crystal	space group	theory	remark	average electron effective mass [m0]
GaAlS3	R-3	GGA-PBE	-	0.13
GaIn2BP4	Pm	vdW-DF-cx	doubtful: the gap is so narrow that the bands may be inverted	0.14